First-principles data

amorphous In-Ga-Zn oxide (In:Ga:Zn = 1:4:1), Ga atom (bonded to 5 O; to 6 O without the defect; 2.38 Å from the defect) at an O vacancy (charge +2; the missing O was bonded to 3 Ga; nearest metals Ga at 2.4 Å, Ga at 2.8 Å, Ga at 2.9 Å, Ga at 3.2 Å and Ga at 3.3 Å) by HSE06 on r2SCAN geometries (remark: such values missed their lab check; a learned potential made the glass; includes a lasting rearrangement of the glass; the sign means little, as η is near 1) => quadrupole coupling C_Q of ⁷¹Ga 21.7 MHz
amorphous Ga-Zn mixed oxide with a molar Ga-to-Zn ratio of 5:1, Ga atom (bonded to 5 O; 3.78 Å from the defect) at an O vacancy (charge +2; the missing O was bonded to 2 Ga and 1 Zn; nearest metals Ga at 1.6 Å, Ga at 2.4 Å, Zn at 2.8 Å, Ga at 3.4 Å and Ga at 3.6 Å) by HSE06 on r2SCAN geometries (remark: such values missed their lab check; a learned potential made the glass) => quadrupole coupling C_Q of ⁷¹Ga -31.4 MHz